{"compound": "CaMg2Ni9", "space_group": "R-3m", "method": "r2SCAN meta-GGA", "formation energy [eV per atom]": -0.12}
{"compound": "B4Co4U", "space_group": "P42/nmc", "method": "r2SCAN meta-GGA", "mean interband ε2 from 800 to 2500 nm": 35}
{"compound": "AuCd2O6Pu", "space_group": "C2/m", "method": "r2SCAN meta-GGA", "hole mass (at 8° from c) [m_e]": 1.6, "hole mass (along b) [m_e]": 3.6, "hole mass (at 8° from the normal to the bc plane) [m_e]": 8.9}
{"compound": "lanthanum diiodide", "space_group": "I4/mmm", "method": "r2SCAN+rVV10", "electrons per atom (filled shells, La 5d)": 2.2, "electrons per atom (filled shells, La 4f)": 0.2, "band centre from the Fermi level (filled shells, La 4f) [eV]": -3.03, "electrons per atom (filled shells, I 5p)": 5.2, "band centre from the Fermi level (filled shells, I 5p) [eV]": -4.30}
{"compound": "AuTe2Y", "space_group": "Cc", "method": "r2SCAN+rVV10", "formation energy [eV per atom]": -0.98}
{"compound": "Br2Cl5Cs3Sr2", "space_group": "I4/mmm", "method": "r2SCAN+rVV10", "theoretical band gap [eV]": 5.22}
{"compound": "Ti5Ta", "space_group": "Cm", "method": "r2SCAN meta-GGA", "states at Fermi level with spin-orbit coupling [per eV per atom]": 1.02, "cohesive energy with spin-orbit coupling [eV/atom]": 5.07}
{"compound": "P2SiSr", "space_group": "C2/c", "method": "r2SCAN + spin-orbit coupling", "valence spin splitting [meV]": 0.00, "valence spin splitting coefficient α [eV Å]": 0.00, "conduction spin splitting [meV]": 0.00, "conduction spin splitting coefficient α [eV Å]": 0.00}
{"compound": "AuSn2Te", "space_group": "R-3m", "method": "r2SCAN+rVV10", "field gradient Vzz (Sn) [×10²¹ V/m²]": 3.62, "field gradient's asymmetry (Sn)": 0.00, "field gradient Vzz (Te) [×10²¹ V/m²]": 3.55, "field gradient's asymmetry (Te)": 0.00}
{"compound": "IrS4Sn", "space_group": "P2/m", "method": "r2SCAN+rVV10", "nearest neighbours (Ir–S) [Å]": 2.34, "nearest neighbours (Sn–S) [Å]": 2.55}
{"compound": "Ag2ZnIn2S5", "space_group": "Cm", "method": "r2SCAN meta-GGA", "electron density of states mass [m_e]": 0.15, "effective density of conduction states at 300 K [per cm³]": 1.5e+18, "distance to the next conduction band [eV]": 1.58, "hole mass [m_e]": 0.78, "hole density of states mass [m_e]": 1.9, "effective density of valence states at 300 K [per cm³]": 6.4e+19}
{"compound": "CsF8I", "space_group": "P4/nmm", "method": "r2SCAN meta-GGA", "volume [Å³ per atom]": 15.9}